DFT results

We ran DFT-r2SCAN on RhLaAsN (#129) and found that its wavelength at the reflectance minimum is 600 nm and its reflectance at the dip is 30 %.
When In4Ni2YCa (#38) is calculated with DFT-r2SCAN, the minimum Ni–In interatomic distance is 2.65 Å, the minimum Ca–Ni interatomic distance is 2.92 Å and the minimum Y–Ni interatomic distance is 2.92 Å.
We ran DFT-r2SCAN on Ca2Mg3Ag4 (Cmce) and found that its minimum Mg–Ag interatomic distance is 2.74 Å and its minimum Ca–Ag interatomic distance is 3.13 Å.
When Ba10N5IBr4 (#166) is calculated with r2SCAN+rVV10, the EFG Vzz (I) is 14.8 ×10²¹ V/m², the asymmetry parameter η of the I EFG tensor is 0.00, the I quadrupolar coupling magnitude is 246 MHz and the highest-frequency I NQR line is 73.8 MHz.
We ran r2SCAN+rVV10 on NbCsSeS2 (#2) and found that its minimum Nb–S interatomic distance is 2.33 Å, its minimum Se–Se interatomic distance is 2.45 Å and its minimum Cs–S interatomic distance is 3.48 Å.
We ran r2SCAN shifted to the HSE06 gap on NbLuCa2O6 (#14) and found that its threshold energy for direct absorption of 1 per micrometer is 5.12 eV, its computed E_onset − Eg is 0.11 eV, its threshold energy for direct absorption of 10 per micrometer is 5.24 eV, its direct optical absorption coefficient α at λ = 589 nm is 0.00 per μm and its ideal solar cell efficiency η (thickness L = 0.5 μm, direct absorption) is 0.0 %.
We ran DFT-r2SCAN on Al3Au4CaSr2 (#115) and found that its minimum Au–Al interatomic distance is 2.54 Å, its minimum Ca–Au interatomic distance is 2.86 Å and its minimum Sr–Au interatomic distance is 3.41 Å.
We ran DFT-r2SCAN on Zr3AsP2 (#194) and found that its n(Zr 4d) per atom summed over filled states is 3.1, its barycentre of the filled part of the Zr 4d band referenced to the Fermi energy is -3.39 eV, its n(As 4s) per atom summed over filled states is 1.5, its barycentre of the filled part of the As 4s band referenced to the Fermi energy is -11.52 eV, its n(As 4p) per atom summed over filled states is 3.8 and its barycentre of the filled part of the As 4p band referenced to the Fermi energy is -3.53 eV.